Computed values

| Formula | Symmetry | Case | Theory | Result | experimental value |
|---|---|---|---|---|---|
| GaAs (gallium monoarsenide) | - | - | PBEsol on HSE06 bands + spin-orbit coupling | isotropic average of the electron mobility at room temperature 9113 cm² V⁻¹ s⁻¹; isotropically averaged hole mobility (T = 300 K) 402.3 cm² V⁻¹ s⁻¹ | electron mobility 0.85 m²/(V s) (zinc blende, 298 K), hole mobility 400 cm²/(V s) (zincblende, 300 K, pure) |
| cubic boron monophosphide | - | at 10 GPa | PBEsol on HSE06 bands + spin-orbit coupling | isotropic average of the electron mobility at room temperature 1260 cm² V⁻¹ s⁻¹; isotropically averaged hole mobility (T = 300 K) 929.1 cm² V⁻¹ s⁻¹ | BP (F-43m) at ambient pressure: electron mobility 40 cm²/(V s) (300 K), hole mobility 500 cm²/(V s) (300 K, drift mobility, purest material) |
| B2AsSb | P-4m2 | +3% biaxial strain in the (100) plane | PBEsol on HSE06 bands + spin-orbit coupling | isotropic average of the electron mobility at room temperature 467.3 cm² V⁻¹ s⁻¹; 300 K electron mobility averaged within the strain plane 532.4 cm² V⁻¹ s⁻¹ | - |
| InB3N4 | P-43m | - | PBEsol on HSE06 bands + spin-orbit coupling | isotropic average of the electron mobility at room temperature 82.71 cm² V⁻¹ s⁻¹ | - |
| RbYS2 | R-3m | -1% biaxial strain in the (0001) plane | PBEsol on HSE06 bands + spin-orbit coupling | isotropic average of the electron mobility at room temperature 37.49 cm² V⁻¹ s⁻¹; 300 K electron mobility averaged within the strain plane 41.20 cm² V⁻¹ s⁻¹; electron mobility μ_e normal to the strain plane at room temperature 30.07 cm² V⁻¹ s⁻¹ | - |
| NaSbN2 | R-3m | - | PBEsol on HSE06 bands + spin-orbit coupling | isotropic average of the electron mobility at room temperature 610.2 cm² V⁻¹ s⁻¹; basal-plane electron mobility at room temperature 758.1 cm² V⁻¹ s⁻¹; c-axis electron mobility μ_n (300 K) 314.5 cm² V⁻¹ s⁻¹; isotropically averaged hole mobility (T = 300 K) 16.64 cm² V⁻¹ s⁻¹; hole drift mobility μ_p (⊥ c, T = 300 K) 24.47 cm² V⁻¹ s⁻¹; μ_h along c at room temperature 0.974 cm² V⁻¹ s⁻¹ | - |
| wurtzite AlN | P63mc | +1.2% uniaxial strain along [1-100] | PBEsol on HSE06 bands + spin-orbit coupling | isotropic average of the electron mobility at room temperature 780.5 cm² V⁻¹ s⁻¹; μ_e along the stress axis at room temperature 925.0 cm² V⁻¹ s⁻¹; electron mobility μ_e at room temperature averaged over directions normal to the stress axis 708.3 cm² V⁻¹ s⁻¹; isotropically averaged hole mobility (T = 300 K) 72.59 cm² V⁻¹ s⁻¹; 300 K mobility of holes in the loading direction 31.20 cm² V⁻¹ s⁻¹; mean hole mobility transverse to the applied stress at room temperature 93.28 cm² V⁻¹ s⁻¹ | unstrained AlN (P63mc): electron mobility 426 cm²/(V s), hole mobility 14 cm²/(V s) (298 K) |
| c-boron nitride | - | - | PBEsol on HSE06 bands + spin-orbit coupling | isotropic average of the electron mobility at room temperature 1154 cm² V⁻¹ s⁻¹; isotropically averaged hole mobility (T = 300 K) 345.6 cm² V⁻¹ s⁻¹ | electron mobility 200 cm²/(V s) (cubic, 300 K), hole mobility 500 cm²/(V s) (cubic, 300 K, p-type, acceptor concentration 5e18 cm-3) |
| ordered In0.5Ga0.5N | P-4m2 | +1% biaxial strain in the (110) plane | PBEsol on HSE06 bands + spin-orbit coupling | isotropic average of the electron mobility at room temperature 2925 cm² V⁻¹ s⁻¹; 300 K electron mobility averaged within the strain plane 2833 cm² V⁻¹ s⁻¹; electron mobility μ_e normal to the strain plane at room temperature 3109 cm² V⁻¹ s⁻¹; isotropically averaged hole mobility (T = 300 K) 162.6 cm² V⁻¹ s⁻¹; ⟨μ_h⟩ in the strained plane (300 K) 119.4 cm² V⁻¹ s⁻¹; p-type carrier mobility at room temperature, perpendicular to the plane of applied strain 249.2 cm² V⁻¹ s⁻¹ | - |
| ordered Mg0.5Hg0.5S | P-4m2 | -2% biaxial strain in the (001) plane | PBEsol on HSE06 bands + spin-orbit coupling | isotropic average of the electron mobility at room temperature 192.0 cm² V⁻¹ s⁻¹; 300 K electron mobility averaged within the strain plane 186.3 cm² V⁻¹ s⁻¹; electron mobility μ_e normal to the strain plane at room temperature 203.5 cm² V⁻¹ s⁻¹ | - |
| NaInSe2 | R-3m | -3.6% biaxial strain in the (0001) plane | PBEsol on HSE06 bands + spin-orbit coupling | isotropic average of the electron mobility at room temperature 96.24 cm² V⁻¹ s⁻¹; 300 K electron mobility averaged within the strain plane 103.3 cm² V⁻¹ s⁻¹; electron mobility μ_e normal to the strain plane at room temperature 82.11 cm² V⁻¹ s⁻¹; isotropically averaged hole mobility (T = 300 K) 20.41 cm² V⁻¹ s⁻¹; ⟨μ_h⟩ in the strained plane (300 K) 28.63 cm² V⁻¹ s⁻¹; p-type carrier mobility at room temperature, perpendicular to the plane of applied strain 3.962 cm² V⁻¹ s⁻¹ | - |
| 3C-carborundum | F-43m | +2% uniaxial strain along [110] | PBEsol on HSE06 bands + spin-orbit coupling | isotropic average of the electron mobility at room temperature 2517 cm² V⁻¹ s⁻¹; μ_e along the stress axis at room temperature 3633 cm² V⁻¹ s⁻¹; electron mobility μ_e at room temperature averaged over directions normal to the stress axis 1959 cm² V⁻¹ s⁻¹; isotropically averaged hole mobility (T = 300 K) 263.0 cm² V⁻¹ s⁻¹; 300 K mobility of holes in the loading direction 185.3 cm² V⁻¹ s⁻¹; mean hole mobility transverse to the applied stress at room temperature 301.8 cm² V⁻¹ s⁻¹ | SiC (3C, F-43m): hole mobility 0.005 m²/(V s) (300 K, undoped); unstrained SiC (3C, F-43m): electron mobility 1000 cm²/(V s) (low field) |
| CaGaSiH | P3m1 | - | PBEsol on HSE06 bands + spin-orbit coupling | isotropic average of the electron mobility at room temperature 291.5 cm² V⁻¹ s⁻¹; basal-plane electron mobility at room temperature 353.9 cm² V⁻¹ s⁻¹; c-axis electron mobility μ_n (300 K) 166.7 cm² V⁻¹ s⁻¹; isotropically averaged hole mobility (T = 300 K) 412.5 cm² V⁻¹ s⁻¹; hole drift mobility μ_p (⊥ c, T = 300 K) 456.3 cm² V⁻¹ s⁻¹; μ_h along c at room temperature 325.1 cm² V⁻¹ s⁻¹ | - |
| α-alane (aluminum trihydride) | - | +1.5% biaxial strain in the (0001) plane | PBEsol on HSE06 bands + spin-orbit coupling | isotropic average of the electron mobility at room temperature 688.6 cm² V⁻¹ s⁻¹; 300 K electron mobility averaged within the strain plane 504.7 cm² V⁻¹ s⁻¹; electron mobility μ_e normal to the strain plane at room temperature 1056 cm² V⁻¹ s⁻¹ | - |
| B3 zinc monoxide | - | at 12 GPa | PBEsol on HSE06 bands + spin-orbit coupling | isotropic average of the electron mobility at room temperature 208.6 cm² V⁻¹ s⁻¹ | ZnO (adamantine, P63mc) at ambient pressure: electron mobility 200 cm²/(V s) (300 K, Hall mobility) |
| ordered Sc0.5Al0.5N | R3m | +1.6% uniaxial strain along [1-100] | PBEsol on HSE06 bands + spin-orbit coupling | isotropic average of the electron mobility at room temperature 47.85 cm² V⁻¹ s⁻¹; μ_e along the stress axis at room temperature 32.41 cm² V⁻¹ s⁻¹; electron mobility μ_e at room temperature averaged over directions normal to the stress axis 55.57 cm² V⁻¹ s⁻¹ | - |